transition-state theory on rev-vdW-DF2//r2SCAN+rVV10 gives the reaction Ru(tmm)(CO)3 → Ru(tmm)(CO)2* + CO* (Ru(tmm)(CO)3 = tricarbonyl(trimethylenemethane)ruthenium) at a full inhibitor layer of thiophene (bound by thiophene → C4H3S* + ½ H2; 4.7 per nm²), less one molecule per cell, on bare Cu(111) (1.48 nm² cell, gas at 10 Pa) (remark: not checked against measurements; from a constrained structure, not a true saddle; the inhibitors move aside, over an unknown barrier; with estimated vibrations) a log10 of the rate constant from the adsorbed state in s⁻¹ at 250 °C of -9.8.

optB88-vdW//r2SCAN+rVV10 gives MoCl5 adsorbed on a full inhibitor layer of benzoic acid (bound by PhCOOH → C7H5O2* + ½ H2; 2.0 per nm²) on clean (110) facet of W (A = 1.48 nm² per cell) (remark: not checked against measurements; the inhibitors move aside, over an unknown barrier) a ΔE$_{ads}$ for the molecularly adsorbed state (negative = stable) of -1.63 eV.

transition-state theory on ωB97M-V//r2SCAN+rVV10 predicts that the reaction Ru(PhEt)(Et-chd·H)* + H2 → RuH(PhEt)* + Et-chd·H2 on β-Si3N4(0001) with 6.0 OH and 6.0 NH per nm², carrying the product of O-H* + Ru(PhEt)(Et-chd) → O-Ru(PhEt)(Et-chd·H)* (10 Pa gas pressure, 1.50 nm² cell) (remark: not checked against measurements; a lower path may exist; the slab has a lower form) has a lg(r$_{net}$ / s⁻¹) per site, competing pathways excluded, T = 150 °C of -7.7, a lg(r$_{net}$ / s⁻¹) per site, competing pathways excluded, T = 250 °C of -5.6, a lg(r$_{net}$ / s⁻¹) per site, competing pathways excluded, T = 350 °C of -4.3 and a lg(r$_{net}$ / s⁻¹) per site, competing pathways excluded, T = 450 °C of -3.3.

rev-vdW-DF2//r2SCAN+rVV10 predicts that the reaction Cl* + HfCp(NMe2)3 → NMe2* + Hf(C5H5)Cl(NMe2)2 (HfCp(NMe2)3 = (cyclopentadienyl)tris(dimethylamido)hafnium) on α-cristobalite SiO$_{2}$(101) at a coverage of 4.9 Cl nm⁻² (A = 1.63 nm² per cell) (remark: r2SCAN+rVV10 missed its lab check on barriers; a lower path may exist) has an activation barrier relative to the adsorbed state of 0.94 eV and a TS energy relative to separated reactants of 0.38 eV.

transition-state theory on r2SCAN+rVV10 predicts that the reaction [C2H5O]* + HfCl4 → Cl* + [C2H5O]HfCl3 at a full inhibitor layer of ethanol (bound by EtOH → C2H5O* + ½ H2; 7.8 per nm²), less one molecule per cell, on bare cubic TaN(100), distorted (1.54 nm² cell, gas at 10 Pa) (remark: not checked against measurements; a higher saddle may lie on the way; an unconfirmed saddle; the ideal slab's distortion is peculiar to this cell; with estimated vibrations) has a log10 of the reactive sticking probability at 250 °C of -26.3.

r2SCAN+rVV10 gives the reaction [C4H11O3Si]H* + Hf(NMe2)4 → [C4H11O3Si]Hf(NMe2)3* + HNMe2 (Hf(NMe2)4 = tetrakis(dimethylamido)hafnium) at a full inhibitor layer of butyltrihydroxysilane (bound by Si(nBu)(OH)3 → SiC4H11O3* + ½ H2; 5.1 per nm²) on bare Ru(0001) (1.57 nm² cell) (remark: an unconfirmed saddle) a r‡(H–N) for the reacting atoms of 1.14 Å, a r‡(Hf–O) for the reacting atoms of 2.92 Å, a r‡(O–H) for the reacting atoms of 1.37 Å and a r‡(Hf–N) for the reacting atoms of 2.18 Å.

rev-vdW-DF2//r2SCAN+rVV10 gives the reaction [C4H9S]* + CCTBA → [C4H9S]Co2(CO)5(C6H10)* + CO (CCTBA = dicobalt hexacarbonyl tert-butylacetylene) at a full inhibitor layer of butanethiol (bound by BuSH → C4H9S* + ½ H2; 5.6 per nm²) on TiN (100), bare (A = 1.78 nm² per cell) (remark: not checked against measurements; from a constrained structure, not a true saddle; the reference layer relaxed to a lower form) a TS energy relative to separated reactants of 6.09 eV.

rev-vdW-DF2//r2SCAN+rVV10 gives the reaction MoO2Br2 → MoOBr2* + O* at a full inhibitor layer of butanethiol (bound by BuSH → C4H9S* + ½ H2; 5.9 per nm²) on bare Mo(110) (1.54 nm² cell) (remark: not checked against measurements; from a constrained structure, not a true saddle; the inhibitors move aside, over an unknown barrier; the top may be a constrained point on the way into the layer) a TS energy relative to separated reactants of 1.78 eV and a TS energy on the inhibited surface relative to that on the uninhibited surface, each at its best site of 6.78 eV.

r2SCAN+rVV10 predicts that the reaction O-H* + Hf(NMe2)4 → O-Hf(NMe2)3* + HNMe2 (Hf(NMe2)4 = tetrakis(dimethylamido)hafnium) at a full inhibitor layer of HCOOH (bound by HCOOH + OH* → CHO2* + H2O; 6.7 per nm²), less one molecule per cell, on amorphous HfO$_{2}$ surface bearing 6.7 OH groups per nm² (A = 1.19 nm² per cell) (remark: an unconfirmed saddle; one patch of a glass that a learned potential made; other bonds change too; the inhibitors move aside, over an unknown barrier) has a q$_{Bader}$ of the reacting O atom at the transition state of -1.31 e, a q$_{Bader}$ of the reacting H atom at the transition state of 0.57 e, a q$_{Bader}$ of the reacting Hf atom at the transition state of 2.51 e and a q$_{Bader}$ of the reacting N atom at the transition state of -1.23 e.

r2SCAN+rVV10 gives MoO2Cl2 adsorbed on a full inhibitor layer of acetylacetone (enol) (bound by Hacac + OH* → C5H7O2* + H2O; 3.1 per nm²) on amorphous Ta2O5 with 4.7 OH per nm² (1.27 nm² cell) (remark: not checked against measurements; one patch of a glass that a learned potential made; the adsorbed precursor has a lower state, perhaps behind a barrier; the slab has a lower form) a ΔE$_{ads}$ for the molecularly adsorbed state (negative = stable) of -1.02 eV.

r2SCAN+rVV10 predicts that the reaction O-H* + Mo(PhEt)2 → O-Mo(PhEt)(PhEt·H)* (Mo(PhEt)2 = bis(ethylbenzene)molybdenum) on a-WO$_{3}$ with 4.1 OH/nm² (W native oxide model) (A = 1.46 nm² per cell) (remark: one patch of a glass that a learned potential made; the path runs on past a lower product) has a newly formed H-C bond length in the product of 1.09 Å and a newly formed Mo-O bond length in the product of 2.18 Å.

optB88-vdW//r2SCAN+rVV10 gives the reaction O-H* + Hf(MeCp)2Me(OMe) → O-Hf(MeCp)2Me* + MeOH (Hf(MeCp)2Me(OMe) = methoxo(methyl)bis(methylcyclopentadienyl)hafnium) on (0001) face of 4H-SiC with a single OH on every outermost silicon (A = 0.98 nm² per cell) (remark: not checked against measurements; on the hexagonally stacked one of this polytype's two terraces; the gaseous product is hardly bound there) a final-state energy with products adsorbed, relative to reactants at infinite separation of 0.54 eV.